Computed values

Ta₆RhNi [Pm3̄] was studied in AM05, where its electronic DOS in a window of about ±0.4 eV centered on the Fermi energy equals 0.769 states/eV per atom.
Within PBEsol, Ti2AlC MAX phase [P63/mmc] is found to have an electronic DOS in a window of about ±0.4 eV centered on the Fermi energy of 0.388 states/eV per atom.
Within SCAN+rVV10, a neutral Br monovacancy (next to 2 Mg) in CsRb₂MgBr₅ [Immm] (36-site supercell, all Δμ = 0 relative to the elemental phases) (remark: doubtful: it includes the strain energy of another functional's geometry) is found to have an E_form of 4.35 eV.
An Au substitutional on Ni in CrPt₂Ni [I4̄m2] (1 out of 8) was studied in r2SCAN, where its electronic DOS in a window of about ±0.4 eV centered on the Fermi energy equals 0.993 states/eV per atom, its spin polarization near EF equals -14.52 %, its net spin magnetic moment per cell equals 4.197 Bohr magnetons and its largest local magnetic moment (spin contribution) equals 3.112 Bohr magnetons.
A Na substitutional on Zr in ZrIr₅P [P4/mmm] (1 out of 4) was studied in r2SCAN, where its length of lattice vector a equals 3.946 Å, its c-axis length equals 6.709 Å, its avg. dopant–NN distance (12 neighbors) equals 2.785 Å and its relative change in volume per atom equals -0.647 %.
Within PBEsol, Sc₅Ir₄Pd [P4/mmm] (remark: doubtful) is found to have an electronic DOS in a window of about ±0.2 eV centered on the Fermi energy of 0.290 states/eV per atom.
Sb substituting for Po (6-fold site) in RaPo3 [P4/mbm] (1 in 24) was studied in N12 (remark: doubtful: it includes the strain energy of another functional's geometry), where its substitutional energy equals 0.81 eV.
A neutral S monovacancy (next to 2 Fe, 1 Rh and 1 S) in FeRhS₄ [P2₁/c] (24 atoms/cell) was studied in PBEsol, where its electronic DOS in a window of about ±0.4 eV centered on the Fermi energy equals 0.395 states/eV per atom.
Within r2SCAN, a neutral Si antisite on the Bi site in Sc₅Si₂Bi [Fmmm] (32 atoms/cell) is found to have an average displacement of first-nearest-neighbor atoms away from the defect site of -0.111 Å and a displacement d_max of the most displaced host atom of 0.124 Å.
A Sr substitutional on Ba in Ba₃Nb₄O₁₂ [Im3̄m] (1 out of 6) was studied in HISS (remark: doubtful), where its electronic DOS in a window of about ±0.4 eV centered on the Fermi energy equals 0.147 states/eV per atom.
Co₄Ag₅Cu₃ [P3m1] was studied in PBEsol, where its E_form equals 0.22 eV/atom.
Within HSE12s, Mg₄Zr₅(100) surface [I4/mmm] (18.8 Å thick film) is found to have an electron work function of 3.25 eV.
Within PBEsol+DMFT, a neutral Y monovacancy in BaYCo₄P₄ [P4/mmm] (40 atoms/cell) is found to have a largest lasting magnetic moment of any d shell in the paramagnetic regime of 0.273 Bohr magnetons and a largest instantaneous d-shell moment m_inst of 1.396 Bohr magnetons.
Ti₃Pd₂PtGe₂Si [Amm2] was studied in MS2 (remark: doubtful: the average over energy may be far from the value at the Fermi level itself, and can even change the other way), where its electronic DOS in a window of about ±0.4 eV centered on the Fermi energy equals 0.603 states/eV per atom.
Ca₂FeO₃Br [P4/nmm] was studied in rVV10 (remark: not the ground state), where its mean atomic volume equals 15.7 A^3/atom.
A Ge substitutional on P in Li₅PS [P4/mmm] (1 out of 8) was studied in AM05 (remark: doubtful), where its net spin magnetic moment per cell equals 0.251 Bohr magnetons and its largest local magnetic moment (spin contribution) equals 0.071 Bohr magnetons.